At the r2SCAN meta-GGA level, an O vacancy decorated with 2 H near the interface of Al₂O₃ on an Ga-terminated GaAs(001) substrate (0.1 Å into the amorphous Al2O3 from interface 1, the upper cation-terminated (001) face of GaAs against Al2O3) (remark: one site in one model; includes a wider rearrangement of the stack; the same calculation in HSE06 missed its lab check) shows a defect transition level (+2/0) above E_V of GaAs of 0.66 eV.
At the TASK level, an As vacancy near the interface of HfO2 on Ga-terminated GaAs(001) (7.6 Å into the GaAs from interface 1, the upper cation-terminated (001) face of GaAs against HfO2, at a site bonded to 4 Ga) (remark: one site in one model; a metastable level in HSE06; includes a wider rearrangement of the stack; the same calculation in HSE06 missed its lab check) shows a defect transition level (-1/-2) above E_V of GaAs of 1.50 eV.